* polar orthorhombic (Pca21) ZrO2 with Ga on 6.25% of the cation sites and Ta on 6.25% of the cation sites, stress-free, one quasi-random Zr28Ga2Ta2O64 cell, single domain, axis 1 the long one and 3 along the polarization as counted from fluorite: DFT-LDA (remark: not checked against measurements) piezoelectric coefficient d33 -3.2 pm/V, piezoelectric coefficient d31 -2.6 pm/V, piezoelectric coefficient d32 -3.1 pm/V, piezoelectric coefficient d15 -3.0 pm/V, piezoelectric coefficient d24 11.6 pm/V, effective thin-film piezoelectric constant d33,f, clamped in plane, along c -5.07 pm/V
* zinc-blende GaP (F-43m), O on P's site next to a vacancy of Ga, in its lowest form at each charge: HSE06 hybrid DFT (remark: not checked against measurements) V_rel (q = 0) -20.7 Å3, strain derivative of the formation energy in charge state 0 under tensile biaxial strain in the (001) plane 129 meV/%, lowest slope of formation energy vs. tensile strain among defect orientations, uniaxial stress along [110], charge 0 9 meV/%, rate of change of the formation energy with uniaxial-stress tensile strain along [110], q = 0, highest value over orientations 117 meV/%
* Pd₃Lu (Pm-3m), r2SCAN-optimized geometry: HSE06 + Boltzmann transport with a constant relaxation time (remark: the same calculation in r2SCAN missed its lab check on Hall coefficients for a constant mean free path) normal Hall coefficient at 295 K (low field, negative for n-type conduction) 0.893 ×10⁻¹⁰ m³/C
* the gas-phase dissociative electron attachment e⁻ + TeHEt → TeH⁻ + C2H5: ωB97M-V//ωB97X-D3(BJ) (remark: not checked against measurements) thermochemical onset at 0 K 0.13 eV
* monoclinic HfO2 (P21/c), Cu on Hf's site, net spin 2 μB at charge +1 and 1 μB at charge 0: DD-r2SCAN (remark: the same atoms are lower as another defect; the spin is unsure; the host also self-traps holes; from an extrapolated curve; such barriers missed their lab check, and real ones can be far lower) classical hole-capture energy barrier from the crossing of the configuration-coordinate curves, initial charge 0 0.01 eV, Marcus activation energy for hole capture by the defect in charge state 0 0.01 eV
* an isolated pair of neutral Xe and Bi atoms, lowest electronic state found, relative to the separate atoms: scalar-relativistic ωB97M-V (remark: not checked against measurements; lacks spin-orbit coupling, which matters here) interaction potential at an internuclear distance of 1.2 Å 178.6 eV, interaction potential at an internuclear distance of 1.3 Å 122.8 eV, interaction potential at an internuclear distance of 1.4 Å 85.86 eV, interaction potential at an internuclear distance of 1.5 Å 60.76 eV, interaction potential at an internuclear distance of 1.6 Å 43.28 eV, interaction potential at an internuclear distance of 1.8 Å 22.13 eV
* gas-phase reaction Si(OCH3)3(CH2CH2CH3) + SiF(OH)(OSiH3)2 → Si(OCH3)2(CH2CH2CH3)(OSiF(OSiH3)2) + CH3OH, second reactant: a molecular model of a silanol beside a fluoride; surface modeled: silica: ωB97M-V//ωB97X-D3(BJ) (remark: not checked against measurements) H(TS) − H(separated reactants) at 298 K on the singlet (S = 0) surface 48.6 kJ mol⁻¹
* gaseous RhCp(CO)(PMe3), name: carbonyl(cyclopentadienyl)(trimethylphosphine)rhodium: binary-encounter-Bethe (BEB) theory on Hartree-Fock orbitals with an ωB97M-V threshold (remark: not checked against measurements; Hartree-Fock's electronic state may differ from DFT's) peak total electron-impact ionisation cross-section 30.9 Å², energy of the electron-impact ionisation cross-section maximum 76 eV
* aqueous conversion of [FeF3(OH)(H2O)2]⁻ (distorted octahedral, sextet) to [FeF3(OH)(H2O)]⁻ (trigonal bipyramidal, sextet), any H2O consumed or released counted as liquid water: PBE0-D3(BJ)/SMD//B3LYP-D4 with no outer waters (remark: not checked against measurements) change in standard Gibbs free energy at 25 °C -13.4 kJ mol⁻¹
* non-polar orthorhombic (Pbcn) HfO2 with Ba on 3.12% of the cation sites and compensating vacancies on 1.56% of the O sites, clamped to the polar phase's (111) plane at +3% biaxial strain, in its own lowest orientation, one quasi-random Hf31BaO63 cell: r2SCAN+rVV10 (remark: not checked against measurements) energy relative to the polar orthorhombic Pca2_1 film 27.7 meV per formula unit
* low quartz (SiO₂), interstitial F atom adjacent to an As dopant on a Si site (Fᵢ–As_Si), charge -1, spin 1/2, about C1 symmetry, nucleus: As with 4 O at 1.77 to 1.86 Å and 1 F at 1.84 Å, part of the defect and with the most spin: DD-PBE0 on HSE06 geometries (remark: this charge is never the stable one; the isotropic part lacks core polarization) isotropic part of the ⁷⁵As hyperfine interaction 4970 MHz, ⁷⁵As anisotropic HFCC (A∥ − A_iso)/2 110 MHz
* fragmentation CH₂NH₂(a) → CH₂(a) + NH₂(a) on (210)-oriented HfSi with silicon termination (axis convention b < c < a): harmonic transition-state theory on rev-vdW-DF2 (remark: this method missed its lab check on barriers) decadic logarithm of the forward rate coefficient in s⁻¹ at 200 °C 4.1, decadic logarithm of the forward rate coefficient in s⁻¹ at 300 °C 5.8, decadic logarithm of the forward rate coefficient in s⁻¹ at 400 °C 7.0, log10(k_rev/s⁻¹) at 300 °C, per site at unit coverages -1.8
* Rh-on-Rh(111) thermal ALD (Rh(C5H4Et)(cod) → H₂O₂), doses: 10 Pa for 2 s then 100 Pa for 10 s, with 5 s purges, cod: 1,5-cyclooctadiene: a mean-field microkinetic model on r2SCAN+rVV10//rev-vdW-DF2 (worse than guessing on published processes) (remark: this model missed its lab check; the model has no sink for the precursor's carbon, so any that stays limits growth; no sign that the precursor is stable; the slab's lower magnetic state isn't used) upper bound of the ALD temperature window, 50–400 °C scan 400 °C
* ordered In₀.₁₂₅Al₀.₈₇₅N (Cm), S dopant on a N site (S_N), chemically ordered alloy, 2a site, 4 Al neighbors, mean bond length 1.94 Å: r2SCAN meta-GGA number of unpaired electrons in the +1 charge state 0.0, number of unpaired electrons in the 0 charge state 1
* dissociation of adsorbed CH₂NH into CH₂N* and H* on Si-terminated Mo₃Si(110): harmonic transition-state theory on RPBE//rev-vdW-DF2 decadic logarithm of the forward rate coefficient in s⁻¹ at 200 °C -0.4, decadic logarithm of the forward rate coefficient in s⁻¹ at 300 °C 2.0, decadic logarithm of the forward rate coefficient in s⁻¹ at 400 °C 3.7, log10(k_rev/s⁻¹) at 300 °C, per site at unit coverages 3.8, log₁₀ of the surface reaction probability per collision from the gas phase at 300 °C -8.3
* H/a-InGaZnO₄ (5.2 atoms nm⁻² adsorbed on the clean surface), removal of one surface atom as H2O(g), simulation cell with a 1.16 nm² cross-section parallel to the surface: r2SCAN+rVV10 (remark: not checked against measurements; a rebuilt layer, which a real surface needn't reach; an upper bound; one patch of a glass that a learned potential made) ΔE_rem (minimum over sites found, any ligands supplied by the surface) 1.83 eV